{"formula": "clean W(110)", "case": "tetrakis(dimethylamido)hafnium adsorbed on a full inhibitor layer of 1-octanethiol (bound by OctSH → C8H17S* + ½ H2; 6.1 per nm²), less one molecule per cell,, 1.48 nm² cell", "xc": "r2SCAN+rVV10", "remark": "not checked against measurements", "molecular adsorption energy (negative if bound) [eV]": -0.57}
{"formula": "aminated m-HfO2(001) slab carrying bridge-bonded NH2 (3.8 nm⁻²) and bridge-bonded OH (3.8 nm⁻²)", "case": "reaction C6H6N* + H* → aniline at a full inhibitor layer of aniline (bound by aniline + NH2* → C6H6N* + NH3; 3.8 per nm²), 1.06 nm² cell", "xc": "transition-state theory on HSE06-D3(BJ)//r2SCAN+rVV10", "remark": "r2SCAN+rVV10 missed its lab check on layers' densities and losses; the slab has a lower form", "log10 of the site-normalised net rate (s⁻¹) at 150 °C, parallel reactions not considered": -3.1, "log10 of the site-normalised net rate (s⁻¹) at 250 °C, parallel reactions not considered": 1.0, "log10 of the site-normalised net rate (s⁻¹) at 350 °C, parallel reactions not considered": 3.7, "log10 of the site-normalised net rate (s⁻¹) at 450 °C, parallel reactions not considered": 5.7}
{"formula": "amorphous SiO2 film surface with an areal OH density of 4.1/nm²", "case": "reaction O-[C3H9Si]* + Y(MeCp)3 → O-Y(MeCp)2* + [C3H9Si]MeCp (Y(MeCp)3 = tris(methylcyclopentadienyl)yttrium) at a full inhibitor layer of (dimethylamino)trimethylsilane (bound by SiMe3(NMe2) + H* → SiC3H9* + C2H7N; 2.8 per nm²), 1.45 nm² cell", "xc": "rev-vdW-DF2//r2SCAN+rVV10", "remark": "not checked against measurements; a higher saddle may lie on the way; one patch of a glass that a learned potential made; the slab has a lower form", "ΔE‡ relative to the separated reactants [eV]": 3.05, "activation energy from the adsorbed state [eV]": 3.74}
{"formula": "bare TiN(100)", "case": "reaction MoO2Cl2 → MoO2Cl* + Cl* at a full inhibitor layer of 1,2-ethanedithiol (bound by ethanedithiol → C2H5S2* + ½ H2; 3.4 per nm²), 1.78 nm² cell", "xc": "optB88-vdW//r2SCAN+rVV10", "remark": "not checked against measurements; from a constrained structure, not a true saddle; the inhibitors move aside, over an unknown barrier; the reference layer relaxed to a lower form", "ΔE‡ relative to the separated reactants [eV]": -1.07, "activation energy from the adsorbed state [eV]": 0.89, "ΔETS, inhibited minus uninhibited surface, each at its best site [eV]": 2.41}